DFT results

Mo4SSe2Te5 in No. 8 by HSE06 hybrid DFT -> computed widest band gap in the vicinity of the Fermi level 1.103 eV, computed E_LUMO − E_HOMO 1.103 eV
Zn3Mo2O9 in No. 11, substitutional P impurity at the O site (P_O) (site 5 of 7), 1 in 36 by r²SCAN+D3(BJ) -> net spin magnetization integrated over the cell 1 μ_B, max. atomic spin moment ms 0.427 μ_B
lanthanum vanadate in No. 88, neutral O interstitial (O_i), 48-atom cell, from the pure elements by rVV10 (remark: doubtful: it includes the strain energy of another functional's geometry) -> defect formation energy 1.34 eV
TaRuAu in I4mm by GGA-PBEsol -> elastic modulus C44 106.1 GPa, isotropic Poisson ratio (VRH) 0.380
HfSSe, neutral Hf vacancy (next to 2 S and 4 Se) in a sheet, 36-atom cell by DFT-LDA -> ionisation energy 6.15 eV
Li2NiO2, thin (0001)-oriented layer, about 10 Å thick, with Na for the outermost Li by OFR2 -> density of states within about 0.2 eV of the Fermi energy 0.422 states/eV per atom, electron spin polarization in an energy window around EF 72.18 %, max. atomic spin moment ms 1.420 μ_B
Hf2Zr6ON in No. 225 by GGA-PBEsol -> compression modulus 144 GPa
Sc3AuGa2 in No. 123 by HSE06 hybrid DFT (remark: doubtful) -> density of states within about 0.2 eV of the Fermi energy 0.437 states/eV per atom